Calculated properties

## PdIn (space group C2/m), (100) surface, 12.2 Å film
DFT-HSE06 results
vacuum work function: 4.22 eV

## Ba1 Sn3, (0001) surface slab, thickness ≈ 8 Å
DFT-r2SCAN results
vacuum work function: 3.62 eV

## Nb6Cu7 (space group R-3m), (10-11) surface, 8.4 Å film
DFT-PBEsol results
vacuum work function: 4.05 eV

## (100)-oriented Ag1 Sr8 surface (space group I4/mmm), 20.5 Å thick layer
DFT-HSE06 results
vacuum work function: 2.58 eV

## (110)-oriented CsCl-type LuCd surface, 12.8 Å thick layer
DFT-r2SCAN results
vacuum work function: 3.92 eV

## (111)-oriented Sn1 Zr3 surface (space group Pm-3m), 10.2 Å thick layer
DFT-HSE06 results
vacuum work function: 4.16 eV

## (10-10)-oriented As2 Pd1 Y2 surface (space group P6_3mc), 7.4 Å thick layer
DFT-r2SCAN results
vacuum work function: 3.61 eV

## (100)-oriented La1 Mg1 Rh1 Si2 surface (space group I-4m2), 10.3 Å thick layer
DFT (LDA) results
vacuum work function: 3.84 eV

## (11-20)-oriented ε-Ni3N surface, 6.8 Å thick layer
GAM results
vacuum work function: 4.42 eV

## (010)-oriented Ge1 Si3 W2 surface (space group P2_1/m), 9.1 Å thick layer
HSE03+SOC results
vacuum work function: 4.38 eV

## (001)-oriented Cu1 Ge2 Sr2 surface (space group C2/m), 9.9 Å thick layer
DFT-HSE06 results
vacuum work function: 2.95 eV

## SrFeN2, (110) film, about 9 Å thick (on the ordered crystal's own axes)
DFT-PBEsol results
vacuum work function: 2.12 eV

## ScAl2Si2 (space group P-3m1), (11-20) surface, 10.3 Å film
DFT-PBEsol results
vacuum work function: 4.25 eV

## (100)-oriented Co2 Cu1 Ti2 surface (space group P4/mbm), 6.7 Å thick layer
DFT-PBEsol results
vacuum work function: 3.78 eV

## (110)-oriented Cr1 Mn2 Ni1 surface (space group P4/mmm), 8.2 Å thick layer
DFT-PBEsol results
remark: doubtful
vacuum work function: 4.94 eV

## (10-10)-oriented Ca1 Cu6 Y2 surface (space group P6/mmm), 18.8 Å thick layer
r²SCAN+SOC results
vacuum work function: 3.61 eV

## (101)-oriented C2 Nb1 Ta1 surface (space group I4_1/amd), 11.9 Å thick layer
DFT-PBEsol results
vacuum work function: 3.82 eV

## Au5Ag6Ga, (001) film, about 12 Å thick ({110} on the underlying tetragonal axes), with Cd for the outermost Ag
HSEsol results
remark: doubtful
vacuum work function: 4.34 eV

## (100)-oriented Al4 Fe1 Ge2 Sc2 surface (space group I4/mmm), 6.0 Å thick layer
DFT-PBEsol results
vacuum work function: 4.29 eV

## VCoGe (space group Pnma), (010) surface, 3.6 Å film
DFT-r2SCAN results
vacuum work function: 4.71 eV

## dhcp FeH (space group P63/mmc), (11-20) surface, 6.5 Å film
DFT-HSE06 results
vacuum work function: 3.75 eV

## CaPdMnGe2 (space group I-4m2), (100) surface, 4.1 Å film
DFT-HSE06 results
vacuum work function: 3.47 eV

## (110)-oriented Fe5 Ga1 V4 surface (space group P4/mmm), 4.0 Å thick layer
DFT-r2SCAN results
remark: doubtful
vacuum work function: 4.48 eV

## (10-11)-oriented Co2 Cu1 Sn4 surface (space group R-3m), 10.5 Å thick layer
DFT-r2SCAN results
vacuum work function: 4.45 eV

## TaCu5 (space group P4/mmm), (110) surface, 5.7 Å film
DFT (LDA) results
vacuum work function: 4.59 eV

## Bi1 Hf1 Sb1 Zr1, (11-20) surface slab, approx. thickness 10 Å, Pb instead of the outermost Bi
DFT (LDA) results
vacuum work function: 4.22 eV

## (10-10)-oriented Ca2 Ga3 Ru1 surface (space group P6_3/mmc), 4.7 Å thick layer
DFT-HSE06 results
vacuum work function: 2.54 eV

## (10-10)-oriented Ge2 Si1 Ti3 Zr3 surface (space group P-62m), 12.1 Å thick layer
DFT-PBEsol results
vacuum work function: 3.64 eV

## (11-20)-oriented Au2 Sb2 Sn1 surface (space group R-3m), 8.2 Å thick layer
DFT-r2SCAN results
vacuum work function: 4.47 eV

## Ti3Se (space group Cmcm), (010) surface, 14.1 Å film
mBEEF results
vacuum work function: 3.77 eV

## (010)-oriented C1 Ge1 Si2 surface (space group C2/m), 7.0 Å thick layer
DFT-r2SCAN results
vacuum work function: 4.94 eV

## (101)-oriented Ni1 Ru4 Y5 surface (space group P4/mmm), 9.9 Å thick layer
DFT-r2SCAN results
vacuum work function: 3.25 eV